Calculated properties

compound & symmetry & method & cell volume per atom [Å³ per atom] \\
\hline
SnIn$_{2}$Au$_{4}$Ca & R-3m & SOGGA & 20.4 \\